- beta-silicon nitride, complex formed by a carbon dopant on a silicon site and a phosphorus dopant on a silicon site (C$_\text{Si}$–P$_\text{Si}$), charge -3, atom: N with 1 P at 1.53 Å and 1 Si at 1.64 Å, 1.5 Å from the defect: HSE06 ΔSCF on r2SCAN geometries (remark: such values missed their lab check) core-level N 1s binding-energy shift (relative to the same site in the perfect crystal) -3.10 eV, core-level N 1s binding-energy shift (relative to the mean over N's sites in the perfect crystal) -3.00 eV
- substitutional fluorine impurity (F_O) in an amorphous oxide of In and Zn in the atomic ratio 1:5, at an O site originally bonded to Zn at 1.98 Å, Zn at 2.01 Å, In at 2.16 Å, In at 2.23 Å: HISS (remark: a learned potential made the glass; not checked against measurements; one site in one model) reaction energy of filling the O vacancy (negative if favourable) (from ½F2, charge 0 when empty and +1 when filled, Fermi level at the conduction band minimum) -4.71 eV, reaction energy of filling the O vacancy (negative if favourable) (from ½F2, charge +2 when empty and +1 when filled, Fermi level at the conduction band minimum) -5.42 eV
- Si$_{32}$P$_4$O$_{74}$ model of phosphosilicate glass with one phosphorus atom per eight silicon atoms, reaction Si-O + H2O → Si-OH + H-O of one molecule with one Si-O bond, at one 1.6 Å bond picked as typical, with the attacked Si bonded to 4 O, and the leaving O to 2 Si at an angle of 161° to the bond: r2SCAN+rVV10 (remark: the glass is a bond-switching model) zero-point correction to the energy of the molecule beside the bond before it reacts (relative to the free gas and the empty glass) 0.06 eV, zero-point correction to the transition-state energy (relative to the free gas and the empty glass) 0.08 eV, zero-point correction to the reaction energy (from the free gas and the empty glass) 0.13 eV
- a-InGaZnO (In:Ga:Zn = 1:2:1), O atom (bonded to 3 Ga; 3.09 Å from the defect) at interstitial H (charge -1; as a hydroxyl; nearest metals Zn at 2.4 Å, Ga at 2.5 Å, Zn at 2.6 Å, Ga at 2.7 Å and Zn at 2.7 Å): r2SCAN (remark: not checked against measurements; a learned potential made the glass; it may ionize in a larger cell; metals trap two of the electrons, and in HSE06 such forms are almost never as stable as charge +1; without the cell's charged background, about 0.2 eV higher per unit of positive charge; with the core hole its sign may differ) initial-state O 1s binding-energy shift (relative to its element's mean in the defect-free film) -0.09 eV, initial-state O 1s binding-energy shift (relative to the same atom without the defect) -0.28 eV
- zincblende Si$_{0.5}$Ge$_{0.5}$, technetium dopant on a silicon site (Tc$_\text{Si}$), an ordered alloy, net spin 1 μB at charge 0 and 0 μB at charge -1: HSE06 mass-weighted displacement ΔQ between the charge states (0/-1) 0.84 amu^½ Å, largest displacement of an atom between the charge states (0/-1) 0.04 Å
- surface dissociation step C$_2$H$_6$(ad) → 2 CH$_3$(ad) on ruthenium(0001): harmonic transition-state theory on rev-vdW-DF2 (remark: this method missed its lab check on barriers) log10 of the forward rate constant in s⁻¹ (200 °C) -8.2, log10 of the forward rate constant in s⁻¹ (300 °C) -4.7, log10 of the forward rate constant in s⁻¹ (400 °C) -2.3, log10 of the backward rate constant in s⁻¹ (300 °C, per site at unit coverages) -8.8, log10 of the reaction probability per collision from the gas (300 °C) -16.7
- C impurity diffusion in bulk bcc-Nb: PBEsol (remark: the same calculation in r2SCAN missed its lab check) activation energy including any defect formation 1.44 eV
- gaseous C2F3I⁺, doublet, cation of: trifluoroiodoethylene: ωB97X-D3(BJ) least positive Hirshfeld charge on one F atom 0.04 e, most positive Hirshfeld charge on one F atom 0.07 e, least positive Hirshfeld charge on one C atom 0.07 e, most positive Hirshfeld charge on one C atom 0.28 e, Hirshfeld charge on the I atom 0.47 e, Hirshfeld spin population on each F atom 0.07
- unsupported 8-cation-layer (101) slab cleaved from ferroelectric o-Hf$_{0.5}$Zr$_{0.5}$O$_2$ (Pca21), polar axis c, Hf and Zr in alternate planes, with 2 × (F⁻ added on the positive face and O replaced by F on the negative face) per 37 Å² cell: r2SCAN+rVV10 (remark: not checked against measurements; it may have no barrier to the lower form; only metastable) mean cation Bader charge in cation layer 7 (counted from the polarization's positive face) 2.68 e, mean cation Bader charge in cation layer 8 (counted from the polarization's positive face) 2.62 e
- substitutional Y on the Hf site in the TiN(001)/m-HfO$_2$(010)/TiN(001) metal–insulator–metal stack, 2.8 Å from the electrode's outer plane at interface 1, at a site bonded to 7 O, 9.4×10¹³ per cm²: PBEsol (remark: one site in one model) number of Bader electrons that the electrode gains from the defect -0.36, Bader charge of the Y atom 2.17 e
- one Nb atom on free-standing pristine graphene: r2SCAN+rVV10 (remark: not checked against measurements; assumes that the spin changes freely) barrier to pass through the sheet from where it lands 6.82 eV
- HCOO adsorbed on Pt(111), 1.29 nm² cell: RPBE//rev-vdW-DF2 mean formation energy per adsorbate (7.8 per nm², against H2O(g), CH4(g) and H2(g)) 2.95 eV, mean formation energy per adsorbate (8.6 per nm², against H2O(g), CH4(g) and H2(g)) 3.13 eV, mean formation energy per adsorbate (9.3 per nm², against H2O(g), CH4(g) and H2(g)) 3.35 eV